Calculated properties

orthorhombic Ga2SrSe2S2 (space group Cccm) by r²SCAN+rVV10 (remark: without LO-TO splitting) -> highest phonon wavenumber at q = 0 (without LO–TO splitting) 383 cm⁻¹